crystal, system, theory, remark, CTL (+2/+1) referenced to the VBM of single-layer WSe₂ [eV]
V_O near the a-Al₂O₃/1L-WSe₂ interface, "layer: amorphous Al₂O₃, distance from interface 1: 1.7 Å, bonded atoms: 3 Al", HISS, one site in one model; a metastable level in HSE06; not converged with the cell's size; a lower structure may be missing; the same calculation in HSE06 missed its lab check, 0.52